{"compound": "tetragonal NbTa2Si2", "space_group": "P4/mbm, no. 127", "method": "MS-PBEl", "volume [Å³/atom]": 15.7}
{"compound": "trigonal AlIn5As6", "space_group": "P3m1, no. 156", "system": "-2.25% uniaxial strain along [1-100]", "method": "HSE", "volume [Å³/atom]": 27.2}
{"compound": "tetragonal ScMgNO", "space_group": "P4/mmm, no. 123", "method": "r²SCAN", "volume [Å³/atom]": 10.6}
{"compound": "Cd5S4Te", "space_group": "I-4", "method": "Stillinger-Weber (force field)", "bulk modulus [GPa]": 57}
{"compound": "monoclinic CdBa2B2O6", "space_group": "C2/m, no. 12", "method": "HISS", "volume [Å³/atom]": 13.5}
{"compound": "orthorhombic WGe5C6", "space_group": "C222, no. 21", "system": "at 3 GPa", "method": "HSEsol", "density of states within about 0.4 eV of the Fermi level [states/eV per atom]": 0.263}
{"compound": "tetragonal CoMoTiHf", "space_group": "P4mm, no. 99", "system": "on the lattice of HfTiMoPt", "method": "DFT-LDA", "magnetic moment [μB/atom]": 0.00}
{"compound": "YMnF6", "space_group": "Fm-3m", "method": "DFT-LDA", "formation energy [eV/atom]": -3.35}